Simulation summary

Compound & Case & Method & Shortest bond from adsorbate C to surface Rh [Å] & C-C bond length within the adsorbate [Å] & C-H bond length within the adsorbate [Å] \\
\hline
CCHC on CH$_{3}$C/Rh(111) at a precoverage of 4.0 CH$_{3}$C/nm² & 1.01 nm² cell & rev-vdW-DF2 & 1.94 & 1.45 & 1.10 \\